First-principles data

Task: estimate the PW6B95-D3(BJ)//ωB97X-D3(BJ) result for the post-reactive complex for RhH2Cl + SiH4 → RhH3 + SiH3Cl (ligand exchange, gas phase) (singlet spin state) (remark: not checked against measurements).
Answer: enthalpy at 298 K relative to the separated reactants -145.8 kJ/mol

Q: What does PBE0-D3(BJ)//ωB97X-D3(BJ) give for the reactant complex of the gas-phase ligand exchange TiHCpCl2 + BH3 → TiH2CpCl + BH2Cl (singlet) (remark: not checked against measurements)?
A: The enthalpy at 298 K relative to the separated reactants is -174.3 kJ/mol.